non-polar Pbcn phase of HfO2 with 6.25% of the cations replaced by Pb and 3.12% of the O sites vacant for charge compensation, fully relaxed Hf30Pb2O62 supercell, one special quasi-random structure by r2SCAN+rVV10 → ECN of Pb 5.0, mean Pb bond length 2.390 Å, ECN of Hf 5.7, mean Hf bond length 2.076 Å, ECN of O 2.8, mean O bond length 2.081 Å